{"formula": "reaction Al(CH3)2(Cp)* → Al(CH3)(Cp)* + CH3* on Al-terminated Al3Ta(110)", "xc": "RPBE//rev-vdW-DF2", "remark": "only an estimate, as no saddle converged", "reaction barrier measured from the adsorbed reactant [eV]": 0.65, "TS energy vs. gas-phase reactant [eV]": 0.48}
{"formula": "β-Si3N4(0001) covered with NH2 (6.0 nm⁻²) and NH (6.0 nm⁻²)", "case": "band of the bend of NH bonded to two Si (the highest in wavenumber of 3 such; one mode per cell) at the reacting site after the step N-H* + SiMe3Cl → N-SiMe2Cl* + CH4, 1.5 nm² cell", "xc": "rev-vdW-DF2", "remark": "such values missed their lab check in r2SCAN+rVV10; the product may have lower forms", "harm. freq. [1/cm]": 1260}
{"formula": "gaseous 1-methoxy-2-methyl-2-propanol (Hmmp)", "case": "C atom (bonded to O and 3 C), isolated molecule", "xc": "r2SCAN+rVV10", "bonded C–O distance [Å]": 1.43, "shortest C-C bond distance [Å]": 1.52, "d_max(C–C) [Å]": 1.53}
{"formula": "bare amorphous Al2O3", "case": "ligand transfer O* + CCl4 → O-CCl3* + Cl*, which hands Cl to a top Al atom (originally bonded to 3 O), 1.11 nm² cell", "xc": "transition-state theory on RPBE//r2SCAN+rVV10", "remark": "not checked against measurements; one patch of a glass that a learned potential made", "log10 of the reaction rate per free site (s⁻¹) from the gas at 1 Torr and 150 °C": -6.6, "log10 of the reaction rate per free site (s⁻¹) from the gas at 1 Torr and 250 °C": -4.9, "log10 of the reaction rate per free site (s⁻¹) from the gas at 1 Torr and 350 °C": -3.8}
{"formula": "Ru(0001), with a quarter layer of O in hcp hollows (2×2)", "case": "C atom (bonded to H and 2 C) of intact adsorbed acetylacetone (enol), coverage 0.99 per nm²", "xc": "r2SCAN ΔSCF on r2SCAN+rVV10 geometries", "remark": "not checked against measurements", "core-level C 1s binding-energy shift (relative to C bonded to H and 2 C in gaseous Hacac, after adding the adsorbate-free surface's work function) [eV]": -0.58, "initial-state part of the C 1s shift (relative to C bonded to H and 2 C in gaseous Hacac, after adding the adsorbate-free surface's work function) [eV]": 1.52, "final-state (screening) part of the C 1s shift (relative to C bonded to H and 2 C in gaseous Hacac, after adding the adsorbate-free surface's work function) [eV]": -2.10}
{"formula": "surface reaction Al(CH3)2F_ads → Al(CH3)2_ads + F_ads on IrAl(110), Al/Ir termination", "xc": "RPBE//rev-vdW-DF2", "remark": "this method puts whole depositions too far uphill", "ΔEr (each adsorbed species calculated separately) [eV]": 0.88}
{"formula": "BHBr2(ads) on Mo(321)", "xc": "detailed balance with unit sticking on r2SCAN+rVV10//rev-vdW-DF2", "remark": "the same calculation in rev-vdW-DF2 missed its lab check on binding energies", "log10 k_des (s⁻¹) at 200 °C": -16.5, "log10 k_des (s⁻¹) at 300 °C": -10.7, "log10 k_des (s⁻¹) at 400 °C": -6.7}
{"formula": "bare Cu(111) surface", "case": "reaction Hf(NEtMe)4 → C12H31HfN4* + H* (by C-H scission; Hf(NEtMe)4 = tetrakis(ethylmethylamido)hafnium) at a full inhibitor layer of acetylacetone (enol) (bound by Hacac → C5H7O2* + ½ H2; 2.7 per nm²), 1.48 nm² cell", "xc": "optB88-vdW//r2SCAN+rVV10", "remark": "not checked against measurements; the inhibitors move aside, over an unknown barrier", "TS energy relative to separated reactants [eV]": 0.21, "activation energy from the adsorbed state [eV]": 1.61, "ΔE‡ shift of the TS level by the inhibitor (inhibited − uninhibited, best site on each) [eV]": 1.14}
{"formula": "Nb3SnS6", "sg": "P6_3/mcm", "case": "r2SCAN structure", "xc": "r2SCAN + SOC", "a-axis ρ₀λ figure of merit in the constant-mean-free-path approximation [×10⁻¹⁶ Ω m²]": 25.7, "ρ₀λ product along c (constant mean free path approximation) [×10⁻¹⁶ Ω m²]": 771, "product of bulk resistivity and electron mean free path ρ0λ (constant λ, conductivity averaged over directions) [×10⁻¹⁶ Ω m²]": 37.9}
{"formula": "gas-phase reaction Zr(MeCp)2Me(OMe) → Zr(MeCp)2HMe + HCHO", "xc": "PBE0-D3(BJ)", "absolute value of the TS imaginary frequency [1/cm]": 66, "d(C-H) of the breaking bond in the transition state [Å]": 2.117, "d(Zr-O) of the breaking bond in the transition state [Å]": 3.459, "forming Zr-H bond length in the transition state [Å]": 1.875}
{"formula": "polar orthorhombic (Pca21) HfO2 with Y on 6.25% of the cation sites and compensating vacancies on 1.56% of the O sites", "case": "stress-free, one quasi-random Hf30Y2O63 cell, single domain, axis 1 the long one and 3 along the polarization as counted from fluorite", "xc": "GGA-PBEsol", "remark": "not checked against measurements", "piezoelectric strain coefficient d33 [pm/V]": -2.0, "piezoelectric strain coefficient d31 [pm/V]": -2.1, "piezoelectric strain coefficient d32 [pm/V]": -2.0, "piezoelectric strain coefficient d15 [pm/V]": -2.3, "piezoelectric strain coefficient d24 [pm/V]": 7.6, "d33,f of a substrate-clamped film along the c axis [pm/V]": -3.36}
{"formula": "bare TiN(100)", "case": "reaction Ru(EtCp)2 → C14H17Ru* + H* (by C-H scission, on the surface's metal atoms; Ru(EtCp)2 = bis(ethylcyclopentadienyl)ruthenium) at a full inhibitor layer of benzotriazole (bound by benzotriazole → C6H4N3* + ½ H2; 5.0 per nm²), less one molecule per cell,, 1.78 nm² cell", "xc": "rev-vdW-DF2//r2SCAN+rVV10", "remark": "not checked against measurements; from a constrained structure, not a true saddle", "TS energy relative to separated reactants [eV]": 3.31, "activation energy from the adsorbed state [eV]": 3.89, "ΔE‡ shift of the TS level by the inhibitor (inhibited − uninhibited, best site on each) [eV]": 2.83}